{"formula": "alpha-NaFeO2-type KBiS2", "case": "(10-10) face, 3.6-Å-thick slab", "xc": "r²SCAN", "mean NN distance [Å]": 2.695, "film thickness measured between the outermost atomic centers [Å]": 5.683, "shortest interatomic distance [Å]": 2.402}
{"formula": "In2Ga2AlP5", "sg": "R3m", "case": "(11-20) surface, 7.9 Å film", "xc": "r²SCAN", "mean NN distance [Å]": 2.388, "film thickness measured between the outermost atomic centers [Å]": 6.877, "shortest interatomic distance [Å]": 2.311}
{"formula": "hexagonal MgBC", "sg": "P-6m2, No. 187", "case": "(11-20) face, 8.5-Å-thick slab", "xc": "PET-OMat-S (machine-learned potential)", "surface energy σ [J/m^2]": 1.36}
{"formula": "WMo", "sg": "Cmmm", "xc": "PBEsol", "near-Fermi-level density of states (DOS, window half-width ≈ 0.2 eV) [states/eV per atom]": 0.537, "mean magnitude of the group velocity on the Fermi surface [10⁵ m/s]": 7.597}